Simulation summary

crystal, space group, system, theory, remark, result
ZnIn2, I4/mcm, "Cd substituting for Zn, 25% Cd", rSCAN, -, "near-Fermi-level density of states (DOS, window half-width ≈ 0.4 eV) 0.372 states/eV per atom"
hexagonal SrZn3Cu2, "P6/mmm, hexagonal", -, LDA, -, "near-Fermi-level density of states (DOS, window half-width ≈ 0.4 eV) 0.474 states/eV per atom"
La2Al2I, P63/mmc, "S substituting for I, 12.5% S", revPBE+D3(BJ), -, "near-Fermi-level density of states (DOS, window half-width ≈ 0.4 eV) 0.486 states/eV per atom"
TiAs, P63/mmc, "neutral Ti interstitial, 32-atom cell", PBE, -, "near-Fermi-level density of states (DOS, window half-width ≈ 0.4 eV) 0.617 states/eV per atom"
rhombohedral CoAg, "R-3m, rhombohedral", "Mg at the Ag position (Mg_Ag), sublattice concentration 1/16", r2SCAN, -, "near-Fermi-level density of states (DOS, window half-width ≈ 0.4 eV) 0.570 states/eV per atom; near-E_F spin polarization -53.36 %; M_tot per cell 29.45 μ_B; largest on-site spin moment 2.046 μ_B"
hexagonal TaNbN2, "P-6m2, hexagonal", "neutral Ta vacancy (V_Ta), 36-atom supercell", PBE, -, "near-Fermi-level density of states (DOS, window half-width ≈ 0.4 eV) 0.184 states/eV per atom"
orthorhombic TiTaC2, "Pmmn, orthorhombic", "Hf at the Ti position (Hf_Ti), sublattice concentration 1/8", PBEsol, -, "near-Fermi-level density of states (DOS, window half-width ≈ 0.4 eV) 0.295 states/eV per atom"
tetragonal Hf3TiN4, "I4/mmm, tetragonal", "O at the N position (O_N) (next to 4 Hf and 2 Ti), sublattice concentration 1/16", PBE, -, "near-Fermi-level density of states (DOS, window half-width ≈ 0.4 eV) 0.376 states/eV per atom"
B2 LuIr, Pm-3m, -, LDA, doubtful, "near-Fermi-level density of states (DOS, window half-width ≈ 0.4 eV) 0.299 states/eV per atom"
cubic Li4Mg8GaAg3, "Pm-3m, cubic", -, revTPSS, -, "near-Fermi-level density of states (DOS, window half-width ≈ 0.4 eV) 0.317 states/eV per atom; ΔE_mix vs. Fm-3m LiMg2Ag and Fm-3m LiMg2Ga -10.82 meV/atom"
trigonal Sn2GeSi, "P3m1, trigonal", -, PBE, -, "near-Fermi-level density of states (DOS, window half-width ≈ 0.4 eV) 0.146 states/eV per atom"
hexagonal Mg2Ag3In3, "P-6m2, hexagonal", "neutral Ag-on-Mg antisite (Ag_Mg) (site 2 of 2), 24-atom supercell", PBE, doubtful, "near-Fermi-level density of states (DOS, window half-width ≈ 0.4 eV) 0.322 states/eV per atom"
triclinic Si7C5Ge2, "P1, triclinic", "neutral Si vacancy (V_Si) (site 7 of 7), 28-atom supercell", r2SCAN, -, "near-Fermi-level density of states (DOS, window half-width ≈ 0.4 eV) 0.130 states/eV per atom"
MoAlB MAB phase, "Cmcm, orthorhombic", -, PBEsol, -, "near-Fermi-level density of states (DOS, window half-width ≈ 0.4 eV) 0.232 states/eV per atom"
tetragonal Fe2CoNi, "P4/mmm, tetragonal", -, PBEsol, -, "near-Fermi-level density of states (DOS, window half-width ≈ 0.4 eV) 1.097 states/eV per atom; near-E_F spin polarization -69.37 %; largest on-site spin moment 2.672 μ_B"
trigonal Hf2NbN3, "P-3m1, trigonal", "W at the Nb position (W_Nb), sublattice concentration 1/4", PBE, -, "near-Fermi-level density of states (DOS, window half-width ≈ 0.4 eV) 0.352 states/eV per atom"